FeB-type TiSi, -1.2% biaxial strain parallel to (100) by PET-OMAD-S (machine-learned potential) => strain energy per atom 3.544 meV atom⁻¹, mean in-plane normal stress in the tension-positive convention -3.330 GPa
B2 AuZn, -1% biaxial strain parallel to (001) by DFT-PBE (remark: doubtful) => strain energy per atom -1.458 meV atom⁻¹
ZrPbS (P4/nmm), biaxially strained by -4.5% in the (001) plane, cell otherwise fixed by DFT-PBE (remark: doubtful: it includes the strain energy of another functional's geometry) => strain energy per atom 127.0 meV atom⁻¹
In₄Ga₃P₂As₅ (R3m), biaxially strained by +2.4% in the (0001) plane, cell otherwise fixed by MACE-MPA-0 (machine-learned potential) => strain energy per atom 11.81 meV atom⁻¹, mean in-plane normal stress in the tension-positive convention 2.838 GPa
3C-SiC (F-43m), +3% biaxial strain in the (001) plane by PET-OMat-S (machine-learned potential) => strain energy per atom 23.30 meV atom⁻¹, mean in-plane normal stress in the tension-positive convention 11.41 GPa
Cd2HgF6 (Immm), -1% biaxial strain in the (100) plane by SevenNet-l3i5 (machine-learned potential) => strain energy per atom 0.914 meV atom⁻¹, mean in-plane normal stress in the tension-positive convention -1.045 GPa
HfZr₄NbN₆ (Cm), +1.5% biaxial strain parallel to (001) by PET-MAD-S 1.6 (machine-learned potential) => strain energy per atom 7.530 meV atom⁻¹, mean in-plane normal stress in the tension-positive convention 6.587 GPa
HfZr₃O₈ (Amm2), +0.75% biaxial strain parallel to (001) by PET-OMAD-S+D3(BJ) (machine-learned potential) => strain energy per atom 2.116 meV atom⁻¹, mean in-plane normal stress in the tension-positive convention 4.133 GPa
WTiO₄ (Cmmm), +1.2% [100] uniaxial strain by CHGNet 0.3.0 (machine-learned potential) (remark: doubtful: it relaxed to a cell whose proportions differ from the given one's by over 8%) => strain energy per atom -0.255 meV atom⁻¹, uniaxial normal stress (compression negative) 0.148 GPa
CdHg₂Te₃ (Imm2), biaxially strained by +2.4% in the (001) plane, cell otherwise fixed by DFT-PBEsol => strain energy per atom 9.968 meV atom⁻¹, mean in-plane normal stress in the tension-positive convention 1.897 GPa
In2Ga2P3As (Pmm2), -2% uniaxial strain along [100] by PET-OMAD-S (machine-learned potential) => strain energy per atom 2.730 meV atom⁻¹, uniaxial normal stress (compression negative) -1.891 GPa
Ge5SiN8 (R-3m), +3% biaxial strain in the (0001) plane by DFT (LDA) (remark: doubtful: it includes the strain energy of another functional's geometry) => strain energy per atom 53.55 meV atom⁻¹
AlN, -3% biaxial strain parallel to (112̄0) by rSCAN => strain energy per atom 24.87 meV atom⁻¹, mean in-plane normal stress in the tension-positive convention -12.60 GPa
Al₁₃Os₄ (C2/m), +2.4% shear deformation between [001] and [010] by PET-OMAD-S (machine-learned potential) => strain energy per atom 2.197 meV atom⁻¹, shear stress 1.944 GPa
AlSc₂N₃ (Immm), +1% [001] uniaxial strain by PET-MAD-S 1.6 (machine-learned potential) => strain energy per atom 1.432 meV atom⁻¹, uniaxial normal stress (compression negative) 4.349 GPa
Ga₈P₃NAs₄ (R3m), +0.75% biaxial strain parallel to (0001) by MACE-MPA-0 (machine-learned potential) => strain energy per atom 1.108 meV atom⁻¹, mean in-plane normal stress in the tension-positive convention 1.123 GPa
MoSSe, sheet, -1% biaxial strain in its plane by Stillinger-Weber (force field) => strain energy per atom 2.516 meV atom⁻¹, mean normal membrane stress (tension positive) -1.381 N/m
WMoTe₄ (Cm), biaxially strained by +2% in the (100) plane, cell otherwise fixed by rev-vdW-DF2 => strain energy per atom 9.024 meV atom⁻¹, mean in-plane normal stress in the tension-positive convention 2.886 GPa
Si3C5, sheet, +0.8% biaxial strain in its plane by Tersoff (force field) => strain energy per atom 2.767 meV atom⁻¹, mean normal membrane stress (tension positive) 2.800 N/m
MgS (P6₃mc), -0.5% [11̄00] uniaxial strain by MACE-MPA-0 (machine-learned potential) => strain energy per atom 0.098 meV atom⁻¹, uniaxial normal stress (compression negative) -0.269 GPa
InScO3 (P63/mmc), +1% biaxial strain in the (0001) plane by MACE-MPA-0 (machine-learned potential) => strain energy per atom 2.474 meV atom⁻¹, mean in-plane normal stress in the tension-positive convention 2.951 GPa
K2PtC2 (P-3m1), +4.5% biaxial strain in the (11-20) plane by PET-OMat-S (machine-learned potential) => strain energy per atom 50.23 meV atom⁻¹, mean in-plane normal stress in the tension-positive convention 6.500 GPa
GeSi₂N₄ (Cc), -0.8% [100] uniaxial strain by SevenNet-0+D3(BJ) (machine-learned potential) => strain energy per atom 0.418 meV atom⁻¹, uniaxial normal stress (compression negative) -1.647 GPa
Ti2TaNbSi2Ge2 (Pmm2), -1% biaxial strain in the (010) plane by PET-OMAD-S (machine-learned potential) => strain energy per atom 3.458 meV atom⁻¹, mean in-plane normal stress in the tension-positive convention -3.671 GPa